Computed values

| crystal | case | method | remark | result |
|---|---|---|---|---|
| loss of one H atom from adsorbed CH<sub>3</sub>CH(CH<sub>3</sub>)OH to the Ir(111) surface, leaving CH<sub>3</sub>CH(CH<sub>2</sub>)OH* and H*, at a CH<sub>2</sub>CHCH<sub>2</sub> precoverage of 2.9 per nm² | 1.03 nm² surface supercell | harmonic transition-state theory on RPBE//rev-vdW-DF2 | the layer rearranges into a higher form than its reference, and a lower one may exist; may be too fast, as any rise to the separated fragments isn't counted; the reactant is unbound in this method, so this means little | log10 of the forward rate constant in s⁻¹ (200 °C) 1.3; log10 of the forward rate constant in s⁻¹ (300 °C) 3.2; log10 of the forward rate constant in s⁻¹ (400 °C) 4.5 |
| loss of one O atom from adsorbed HCHO to the Rh(111) surface, leaving CH<sub>2</sub>* and O*, at a CH<sub>2</sub>CHCH<sub>2</sub> precoverage of 3.0 per nm² | 1.01 nm² surface supercell | harmonic transition-state theory on r2SCAN+rVV10//rev-vdW-DF2 | the same calculation in rev-vdW-DF2 missed its lab check on clean surfaces' barriers; the slab's lower magnetic state isn't used | log10 of the forward rate constant in s⁻¹ (200 °C) 1.5; log10 of the forward rate constant in s⁻¹ (300 °C) 3.5; log10 of the forward rate constant in s⁻¹ (400 °C) 5.0; log10 of the backward rate constant in s⁻¹ (300 °C, per site at unit coverages) -0.2 |
| reaction Mo(PhEt)* + O* → Mo(cyclo[C(CHCH3)CHCHCHCHCH])* + OH* on Mo(321) | PhEt: ethylbenzene | harmonic transition-state theory on r2SCAN+rVV10//rev-vdW-DF2 | the same calculation in rev-vdW-DF2 missed its lab check on barriers; an adsorbate's ring lies on the surface, and has nearly left its metal | log10 of the forward rate constant in s⁻¹ (200 °C, per site at unit coverages) -4.5; log10 of the forward rate constant in s⁻¹ (300 °C, per site at unit coverages) -1.4; log10 of the forward rate constant in s⁻¹ (400 °C, per site at unit coverages) 0.8 |
| the reaction SiH4* → SiH3* + H* on Ru(10-15) precovered with 8.9 O per nm² | 1.35 nm² cell | harmonic transition-state theory on RPBE//rev-vdW-DF2 | the layer rearranges into a higher form than its reference, and a lower one may exist; it may split as it lands; the search may have missed a lower arrangement of the layer; the saddle is mainly another motion than the bond's breaking | log10 of the forward rate constant in s⁻¹ (200 °C) 10.2; log10 of the forward rate constant in s⁻¹ (300 °C) 10.5; log10 of the forward rate constant in s⁻¹ (400 °C) 10.8 |